DFT results

## In-Ga-O in the amorphous phase (In:Ga at. ratio 1:5), Ga atom (bonded to 4 O; 3.60 Å from the defect) at an O vacancy holding one H (charge +1; as H on metal; the missing O was bonded to 1 In and 2 Ga; nearest metals Ga at 1.7 Å, In at 2.2 Å, Ga at 2.8 Å, Ga at 3.0 Å and Ga at 3.3 Å)
r2SCAN results
remark: not checked against measurements; a learned potential made the glass; includes a lasting rearrangement of the glass; without the cell's charged background, about 0.2 eV higher per unit of positive charge; with the core hole its sign may differ
initial-state gallium 1s core-electron binding energy minus its mean value in the film without defects: 0.26 eV
initial-state contribution to the Ga 1s binding energy shift, referenced to the same atom with no defect present: 0.06 eV